Q: What does r2SCAN meta-GGA give for Y2Cu3Al in Fmmm?
A: The mean Bader effective charge QB of Y is 1.67 e, the mean Bader effective charge QB of Cu is -1.19 e and the mean Bader effective charge QB of Al is 0.23 e.

Task: estimate the r2SCAN+rVV10 result for BiInSn₂Br₈ (bismuth indium tin bromide) in P-1, #2.
Answer: mean Bader effective charge QB of Bi 1.53 e, mean Bader effective charge QB of In 0.76 e, mean Bader effective charge QB of Sn 1.21 e and mean Bader effective charge QB of Br -0.59 e

Q: What does r2SCAN meta-GGA give for the Y-Au-Ga compound YAu₂Ga₃ in C2/m, #12?
A: The mean Bader effective charge QB of Y is 1.75 e, the mean Bader effective charge QB of Au is -1.23 e and the mean Bader effective charge QB of Ga is 0.24 e.

Q: What does r2SCAN meta-GGA give for Ba₁₁In₆O₃ (barium indium oxide) in I4/mcm, #140?
A: The mean Bader effective charge QB of Ba is 1.15 e, the mean Bader effective charge QB of In is -1.37 e and the mean Bader effective charge QB of O is -1.50 e.

Q: What does r2SCAN+U give for Tl₃MoF₇ (thallium molybdenum fluoride) in Cm, #8?
A: The mean Bader effective charge QB of Tl is 0.89 e, the mean Bader effective charge QB of Mo is 2.61 e and the mean Bader effective charge QB of F is -0.75 e.

Q: What does r2SCAN+U+rVV10 give for Ge₂VF₈ in P-1, #2?
A: The mean Bader effective charge QB of Ge is 1.56 e, the mean Bader effective charge QB of V is 2.43 e and the mean Bader effective charge QB of F is -0.69 e.

Q: What does r2SCAN+U give for CePO4 in P6222?
A: The mean Bader effective charge QB of Ce is 2.30 e, the mean Bader effective charge QB of P is 3.88 e and the mean Bader effective charge QB of O is -1.55 e.

Q: What does r2SCAN meta-GGA give for La₂HfIr₄Ge₃ (lanthanum hafnium iridium germanide) in P-4m2, #115?
A: The mean Bader effective charge QB of La is 1.60 e, the mean Bader effective charge QB of Hf is 1.59 e, the mean Bader effective charge QB of Ir is -1.26 e and the mean Bader effective charge QB of Ge is 0.09 e.

Task: estimate the r2SCAN+rVV10 result for K2TiSb2Se6 in C2/m.
Answer: mean Bader effective charge QB of K 0.81 e, mean Bader effective charge QB of Ti 1.74 e, mean Bader effective charge QB of Sb 1.09 e and mean Bader effective charge QB of Se -0.92 e

Q: What does r2SCAN+rVV10 give for Rb₂Na₂SI₂ in I4/mmm, #139?
A: The mean Bader effective charge QB of Rb is 0.81 e, the mean Bader effective charge QB of Na is 0.85 e, the mean Bader effective charge QB of S is -1.58 e and the mean Bader effective charge QB of I is -0.86 e.

Task: estimate the r2SCAN meta-GGA result for the Sc-Pt-Au compound ScPt₂Au in P4/mmm, #123.
Answer: mean Bader effective charge QB of Sc 1.74 e, mean Bader effective charge QB of Pt -0.65 e and mean Bader effective charge QB of Au -0.44 e

Task: estimate the r2SCAN meta-GGA result for BaZr₄(AsO₄)₆ in R-3, #148.
Answer: mean Bader effective charge QB of Ba 1.71 e, mean Bader effective charge QB of Zr 2.79 e, mean Bader effective charge QB of As 2.92 e and mean Bader effective charge QB of O -1.27 e

Q: What does r2SCAN meta-GGA give for the Y-Pd-Cu compound Y₆PdCu₅ in Cmmm, #65?
A: The mean Bader effective charge QB of Y is 1.53 e, the mean Bader effective charge QB of Pd is -1.89 e and the mean Bader effective charge QB of Cu is -1.46 e.

Task: estimate the r2SCAN meta-GGA result for CaIn2F8 in C2/m.
Answer: mean Bader effective charge QB of Ca 1.72 e, mean Bader effective charge QB of In 2.22 e and mean Bader effective charge QB of F -0.77 e

Q: What does r2SCAN+rVV10 give for Cs₃GaS₃ (cesium gallium sulfide) in C2/m, #12?
A: The mean Bader effective charge QB of Cs is 0.79 e, the mean Bader effective charge QB of Ga is 1.27 e and the mean Bader effective charge QB of S is -1.21 e.

Q: What does r2SCAN meta-GGA give for Nb3Ge in I-4?
A: The mean Bader effective charge QB of Nb is 0.48 e and the mean Bader effective charge QB of Ge is -1.45 e.

Task: estimate the r2SCAN meta-GGA result for Ag₄P₃Se₄ in P-1, #2.
Answer: mean Bader effective charge QB of Ag 0.29 e, mean Bader effective charge QB of P 0.16 e and mean Bader effective charge QB of Se -0.40 e

Task: estimate the r2SCAN meta-GGA result for the Y-Mg-In compound Y₆MgIn₅ in Cmmm, #65.
Answer: mean Bader effective charge QB of Y 1.36 e, mean Bader effective charge QB of Mg 0.39 e and mean Bader effective charge QB of In -1.71 e

Q: What does r2SCAN+U give for Na₃MnCr₂O₆ (sodium manganese chromium oxide) in C2/m, #12?
A: The mean Bader effective charge QB of Na is 0.86 e, the mean Bader effective charge QB of Mn is 1.78 e, the mean Bader effective charge QB of Cr is 1.82 e and the mean Bader effective charge QB of O is -1.34 e.

Q: What does r2SCAN meta-GGA give for the Sc-In-Sn compound Sc₄In₃Sn in Pmma, #51?
A: The mean Bader effective charge QB of Sc is 1.21 e, the mean Bader effective charge QB of In is -1.16 e and the mean Bader effective charge QB of Sn is -1.35 e.

Task: estimate the r2SCAN meta-GGA result for Fe₃Si (iron silicide) in Pm-3m, #221.
Answer: mean Bader effective charge QB of Fe 0.13 e and mean Bader effective charge QB of Si -0.39 e

Q: What does r2SCAN meta-GGA give for the Ca-Y compound CaY₅ in Amm2, #38?
A: The mean Bader effective charge QB of Ca is 1.06 e and the mean Bader effective charge QB of Y is -0.20 e.

Q: What does r2SCAN+U give for PaPu₆O₁₂ (protactinium plutonium oxide) in R-3, #148?
A: The mean Bader effective charge QB of Pa is 2.90 e, the mean Bader effective charge QB of Pu is 2.18 e and the mean Bader effective charge QB of O is -1.33 e.

Q: What does r2SCAN+rVV10 give for C₁₁H₁₁ClN₄O₂ in Cc, #9?
A: The mean Bader effective charge QB of C is 0.58 e, the mean Bader effective charge QB of H is 0.16 e, the mean Bader effective charge QB of O is -1.25 e, the mean Bader effective charge QB of N is -1.32 e and the mean Bader effective charge QB of Cl is -0.27 e.

Q: What does r2SCAN+U give for Pu₃Br₃F₅ in P-62m, #189?
A: The mean Bader effective charge QB of Pu is 2.06 e, the mean Bader effective charge QB of Br is -0.71 e and the mean Bader effective charge QB of F is -0.81 e.

Q: What does r2SCAN meta-GGA give for La(BF4)3 in P63/m?
A: The mean Bader effective charge QB of La is 2.50 e, the mean Bader effective charge QB of B is 2.52 e and the mean Bader effective charge QB of F is -0.84 e.

Task: estimate the r2SCAN meta-GGA result for the Sr-Mg-Pd-Al compound Sr₂MgPd₃Al₄ in P-4m2, #115.
Answer: mean Bader effective charge QB of Sr 1.35 e, mean Bader effective charge QB of Mg 1.41 e, mean Bader effective charge QB of Pd -2.31 e and mean Bader effective charge QB of Al 0.70 e

Q: What does r2SCAN meta-GGA give for NiNb₄S₈ (nickel niobium sulfide) in P6₃/mmc, #194?
A: The mean Bader effective charge QB of Ni is 0.81 e, the mean Bader effective charge QB of Nb is 1.63 e and the mean Bader effective charge QB of S is -0.91 e.

Q: What does r2SCAN meta-GGA give for La2ScCu3Ge4 in P-4m2?
A: The mean Bader effective charge QB of La is 1.54 e, the mean Bader effective charge QB of Sc is 1.49 e, the mean Bader effective charge QB of Cu is -0.32 e and the mean Bader effective charge QB of Ge is -0.90 e.

Task: estimate the r2SCAN+rVV10 result for K₃WO(SH)S₃ in Pmn2₁, #31.
Answer: mean Bader effective charge QB of K 0.84 e, mean Bader effective charge QB of W 2.14 e, mean Bader effective charge QB of O -1.05 e, mean Bader effective charge QB of H -0.08 e and mean Bader effective charge QB of S -0.88 e

Q: What does r2SCAN meta-GGA give for CaO₂ (calcium oxide) in Immm, #71?
A: The mean Bader effective charge QB of Ca is 1.61 e and the mean Bader effective charge QB of O is -0.80 e.

Q: What does r2SCAN+rVV10 give for C₉H₁₂N₂O₄ in P2₁, #4?
A: The mean Bader effective charge QB of C is 0.14 e, the mean Bader effective charge QB of H is 0.25 e, the mean Bader effective charge QB of O is -0.87 e and the mean Bader effective charge QB of N is -0.35 e.